DFT results

At the DFT-PBEsol level, Cr1 S4 V2 (space group P-1) shows a density of electronic states g(E) within roughly 0.4 eV on either side of the Fermi level of 0.585 states/eV per atom and a largest atomic spin magnetic moment of 2.139 μ_B. At the hybrid DFT (HSE06) level, a neutral La interstitial in La3SnO2 (space group I4/mmm) (30-atom cell) shows a density of electronic states g(E) within roughly 0.4 eV on either side of the Fermi level of 0.331 states/eV per atom. According to OFR2, Pb substituting for Ga in Ti3Ga2O (space group P4132) (1 in 8) has a density of electronic states g(E) within roughly 0.4 eV on either side of the Fermi level of 0.419 states/eV per atom. According to DFT (r2SCAN), the Mg_Cu× defect (6-fold site) in Cu5 Mg1 (space group F-43m) (supercell size: 48 atoms) has a density of electronic states g(E) within roughly 0.4 eV on either side of the Fermi level of 0.346 states/eV per atom. At the DFT (r2SCAN) level, the S_P defect in P1 Rh1 Ta1 (space group Pnma) (1 in every 8 substituted) shows a density of electronic states g(E) within roughly 0.4 eV on either side of the Fermi level of 0.508 states/eV per atom. According to DFT-PBEsol, the V_Cu× defect in Cu1 Ge1 Mn2 (space group P4/mmm) (supercell size: 32 atoms) has a density of electronic states g(E) within roughly 0.4 eV on either side of the Fermi level of 0.678 states/eV per atom, a degree of spin polarisation around E_F of -14.95 %, a total spin moment per cell of 41.04 μ_B and a largest atomic spin magnetic moment of 2.634 μ_B. At the hybrid DFT (HSE06) level, MgTi2C (space group R-3m) shows a density of electronic states g(E) within roughly 0.4 eV on either side of the Fermi level of 0.380 states/eV per atom. At the PBEsol+U level, Si2 Sr1 (space group R-3m) shows a density of electronic states g(E) within roughly 0.4 eV on either side of the Fermi level of 0.209 states/eV per atom. At the TM level, Ba4CaTa3O12 (space group Im-3m) shows a density of electronic states g(E) within roughly 0.4 eV on either side of the Fermi level of 0.251 states/eV per atom. According to DFT-PBEsol, the Cu_Au defect (6-fold site) in Au7 In2 Sb2 Zn1 (space group Fmmm) (1 in every 14 substituted) (remark: doubtful: it relaxed to a cell whose proportions differ from the given one's by over 8%) has a density of electronic states g(E) within roughly 0.4 eV on either side of the Fermi level of 0.363 states/eV per atom. At the DFT (LDA) level, Br substituting for W in WAlO4 (space group Cmmm) (1 in 4) (remark: doubtful: the average over energy may be far from the value at the Fermi level itself, and can even change the other way) shows a density of electronic states g(E) within roughly 0.4 eV on either side of the Fermi level of 0.224 states/eV per atom. At the hybrid DFT (HSE06) level, Ge1 La1 N1 Ni2 (space group C2/c) shows a density of electronic states g(E) within roughly 0.4 eV on either side of the Fermi level of 0.385 states/eV per atom. At the DFT (LDA) level, Ag3 Ca3 Ga1 (space group P-1) shows a density of electronic states g(E) within roughly 0.4 eV on either side of the Fermi level of 0.585 states/eV per atom. At the optPBE-vdW level, S2 Se2 Sn1 V1 (space group Pm) shows a density of electronic states g(E) within roughly 0.4 eV on either side of the Fermi level of 0.538 states/eV per atom, a degree of spin polarisation around E_F of 44.34 % and a largest atomic spin magnetic moment of 0.897 μ_B. At the mBEEF level, the Hg_Zn defect in Al2 Ca1 Mg1 Zn2 (space group P-3m1) (1 in every 12 substituted) shows a density of electronic states g(E) within roughly 0.4 eV on either side of the Fermi level of 0.364 states/eV per atom. At the DFT (r2SCAN) level, F6 K1 Re1 (space group Fm-3m) shows a density of electronic states g(E) within roughly 0.4 eV on either side of the Fermi level of 0.524 states/eV per atom, a degree of spin polarisation around E_F of 100 % and a largest atomic spin magnetic moment of 1.687 μ_B.